Simulation summary

| Formula | Case | Theory | Remark | O 1s XPS binding energy shift (initial-state approximation) referenced to the mean of all O sites in the defect-free film [eV] | ΔE$_{B}$(O 1s, initial state) with respect to the same site in the defect-free cell [eV] |
|---|---|---|---|---|---|
| amorphous InGaZnO$_{4}$ with a low mass density of 5.24 g cm⁻³ | O atom (bonded to 1 In, 1 Ga and 1 Zn; 3.05 Å from the defect) at an O vacancy (charge +2; the missing O was bonded to 2 Ga and 1 Zn; nearest metals Zn at 2.3 Å, Ga at 2.5 Å, Ga at 2.7 Å, In at 3.3 Å and Ga at 3.8 Å) | r2SCAN meta-GGA | not checked against measurements; a learned potential made the glass; includes a lasting rearrangement of the glass; without the cell's charged background, about 0.2 eV higher per unit of positive charge; with the core hole its sign may differ | 0.49 | 0.24 |